According to scalar-relativistic r²SCAN, a two-atom system of uncharged C and Cs in free space (different orbitals for different spins, lowest state found) has an expectation value of S² (1 Å apart) of 0.76, an expectation value of S² (1.1 Å apart) of 0.76, an expectation value of S² (1.2 Å apart) of 0.76, an expectation value of S² (1.3 Å apart) of 0.76, an expectation value of S² (1.4 Å apart) of 0.76 and an expectation value of S² (1.5 Å apart) of 0.76.
At the r²SCAN-D4//ωB97X-D3(BJ) level, gaseous NbOBr (name: bromooxoniobium) (remark: not checked against measurements) shows a vertical ionization energy of 7.91 eV, an adiabatic ionization energy of 7.79 eV, a vertical electron affinity of 1.51 eV, an adiabatic electron affinity of 1.71 eV and an anion vertical detachment energy of 1.88 eV.